Computed values

BaZnO2 (P3_121) / r2SCAN (remark: signs depend on the cell's orientation) / Pockels coefficient (r11): -4.15 pm/V / Pockels coefficient (r41): -0.11 pm/V
Y3WO6(BO3) (P6_3) / r2SCAN (remark: signs depend on the cell's orientation) / Pockels coefficient (r33): 1.70 pm/V / Pockels coefficient (r13): 0.23 pm/V / Pockels coefficient (r41): -0.14 pm/V / Pockels coefficient (r51): -0.03 pm/V
ordered ZnSiSb0.5As1.5 (C2) / r2SCAN (remark: signs depend on the cell's orientation) / Pockels coefficient (r32): 2.35 pm/V / Pockels coefficient (r43): 2.20 pm/V / Pockels coefficient (r41): 2.02 pm/V / Pockels coefficient (r52): 1.77 pm/V / Pockels coefficient (r63): 1.73 pm/V / Pockels coefficient (r61): -1.73 pm/V
CdBe4Te5 (I-4m2) / r2SCAN and r2SCAN+rVV10 (remark: signs depend on the cell's orientation) / Pockels coefficient (r51): 1.33 pm/V / Pockels coefficient (r13): 0.53 pm/V